the reaction Mo(acac)3* → Mo(acac)2* + acac* on Mo(110) precovered with 8.0 CO per nm² (1.75 nm² cell, acac: acetylacetonate) was studied in RPBE//rev-vdW-DF2 (remark: a lower path may have been missed; any barrier to entering the layer is left out), where its energy of the activated complex relative to the reactant in the gas phase equals 3.26 eV.

Within harmonic transition-state theory on r2SCAN+rVV10//rev-vdW-DF2, the reaction Ru(C6H6)(chd)* → Ru(chd)* + C6H6* on Al-terminated RuAl(100) precovered with 16.1 H per nm² (1.61 nm² cell, chd: 1,3-cyclohexadiene) (remark: the same calculation in rev-vdW-DF2 missed its lab check on clean surfaces' barriers; any barrier to entering the layer is left out; DFT didn't follow the whole path; may be too fast, as any rise to the separated fragments isn't counted) is found to have a log10(sr) at 300 °C, with sr the reactive sticking coefficient without blocking by the layer of 0.0.

Within HSE, an interstitial H atom near the interface of a SiO2 layer on Si(001) (distance to interface 1 = 0.4 Å, in a-SiO2, CN(O) = 1 at q = +1, CN(Si) = 1 at q = -1) (remark: one site in one model; a metastable level; its rebonding leaves an atom further out short of a bond; this method missed its lab check; includes rebonding) is found to have an unrelaxed charge transition level (0 → +1, initial-state geometry) with respect to the valence band top of Si of 0.15 eV, a relaxation energy after the vertical transition from charge 0 to +1 of 0.80 eV and a mass-weighted displacement ΔQ between charge states +1 and 0 of 7.6 amu^½ Å.

Within HSE06 on r2SCAN geometries, an O atom (bonded to 1 In and 2 Ga at 1.83 to 2.11 Å) in a-In–Ga–Zn–O with cation ratio In:Ga:Zn = 3:2:1 (pristine, quenched model 8) (remark: such values missed their lab check; a learned potential made the glass) is found to have a C_Q(¹⁷O) of 5.59 MHz.

A vacant oxygen site paired with a hafnium-for-aluminum substitution in sapphire (Al2O3) (charge -1, spin 1, about C1 symmetry, nucleus: O with 4 Al at 1.86 to 1.98 Å, 3.23 Å from the atom with the most spin) was studied in r2SCAN on HSE06 geometries (remark: the ground state is unsure), where its eQV_zz/h at the ¹⁷O nucleus equals 2.34 MHz and its spin-up minus spin-down electron count in the atom's Voronoi cell equals 0.064 electrons.

The reaction O-SiH3* + glycol → O-SiH2(OCH2CH2OH)* + H2 (co-reactant's ligand exchange; following O-H* + SiH3(NiPr2) → O-SiH3* + HNiPr2; the grafted Si is bonded to one O of the surface) on α-cristobalite SiO2(101) surface with 4.9 single silanol groups/nm² (computational cell spanning 1.63 nm^2) was studied in r2SCAN+rVV10 (remark: not checked against measurements), where its binding energy of the reactant to the surface (negative if bound) equals -1.09 eV, its net energy change from isolated reactants to isolated products equals -1.53 eV, its final-state energy with the by-product desorbed, referenced to the isolated reactants (best site found) equals -1.68 eV, its ΔE_rxn from separated reactants to products still adsorbed on the surface equals -1.58 eV and its volatile by-product desorption energy equals 0.05 eV.

the gas-phase abstraction Ru(C2H5)Cp(CO)2 + O → Ru(C2H4)Cp(CO)2 + OH was studied in ωB97M-V//ωB97X-D3(BJ), where its Eckart tunneling correction factor for the highest transition state at 100 °C equals 1.4, its Eckart tunneling correction factor for the highest transition state at 200 °C equals 1.3, its Eckart tunneling correction factor for the highest transition state at 300 °C equals 1.2 and its Eckart tunneling correction factor for the highest transition state at 400 °C equals 1.1.

Within HSE06 on r2SCAN geometries, an O atom (bonded to 4 Zn at 1.88 to 2.02 Å) in amorphous Ga-Zn-O with Ga:Zn = 1:1 (pristine, quenched model 5) (remark: such values missed their lab check; a learned potential made the glass) is found to have a C_Q(¹⁷O) of 3.58 MHz.